1. Ge-substituted rutile TiO2 (1 Ge_Ti per 8-f.u. cell), single-domain Cm film, coherent (110) epitaxy on RuO2, ideal rutile axes chosen so that a ≤ b, fixed-strain response at 0 K: LDA (remark: the same calculation in r2SCAN+rVV10 missed its lab check; for one orientation of the dopants; the cell is polar, so this may be a frozen ferroelectric's response; r2SCAN+rVV10 missed a lab check of how strain shifts anatase's soft mode; undoped rutile TiO2 comes out much too soft) P_ind normal to the film (E = 1 MV/cm, softer sense) 12.86 μC/cm², ESD (1 MV/cm, field normal to film, softer sense) 5.38 J/cm³
2. rutile TiO2 with 1 Al for Ti and 1 F for O in 8 formula units, lowest arrangement found, (101) film clamped to the lattice of MoO2, space group P1, the ideal rutile cell's axes, single domain at 0 K and fixed strain: r2SCAN+rVV10 with PBEsol's Born charges and ε∞ (remark: this method missed its lab check; functionals disagree on how polar it is; for one orientation of the dopants; the cell is polar, so this may be a frozen ferroelectric's response; r2SCAN+rVV10 missed a lab check of how strain shifts anatase's soft mode; undoped rutile TiO2 comes out much too soft) P_ind normal to the film (E = 1 MV/cm, softer sense) 10.88 μC/cm², ESD (1 MV/cm, field normal to film, softer sense) 5.44 J/cm³